Simulation summary

[DD-PBE0 on HSE06 geometries] monoclinic ZrO2, carbon-on-oxygen substitution adjacent to an oxygen vacancy defect, charge -1, spin 1/2, on the O site with 4 Zr at a mean 2.21 Å and the O site with 3 Zr at a mean 2.09 Å, about C1 symmetry, nucleus: Zr with 5 O at 2.11 to 2.20 Å and 1 C at 2.12 Å, 4.15 Å from the atom with the most spin (remark: hardly checked against measurements for such a metal; much of the isotropic part may be the PAW potential's error; the isotropic part is numerically unsure by about 3 MHz; the orbital term is left out, and may be large; the isotropic part lacks core polarization): isotropic component of the ⁹¹Zr hyperfine tensor = -9.02 MHz
[PBEsol on HSE06 geometries] HfZrO4 in Pc, vacancy of Hf, polar orthorhombic phase, Hf and Zr in alternate (001) planes, charge -1, spin 1/2, about C1 symmetry, nucleus: Zr with 7 O at 1.98 to 2.29 Å, 4.63 Å from the atom with the most spin (remark: the state is in doubt; the isotropic part is numerically unsure by about 3 MHz; the isotropic part lacks core polarization): isotropic component of the ⁹¹Zr hyperfine tensor = 0.75 MHz